First-principles data

Crystal & Symmetry & System & Method & Result \\
\hline
HfO2 & Pca21 & F on O's site next to interstitial H, charge 0, at a 3-fold site of O, C1 symmetry & PBEsol at r²SCAN's lattice & defect bond length d_H-Hf (shortest) 1.962 Å; length of the defect's F-H bond 2.029 Å \\
HZO & Pc & H-Y pair (H(i)–Y(Zr)), C1-symmetric defect in the -2 charge state, polar orthorhombic host with alternating hafnium and zirconium (001) planes & r2SCAN & H-Hf bond distance at the defect in the 96-site cell with one k-point 2.009 Å; total magnetic moment (spin contribution) 0 μB \\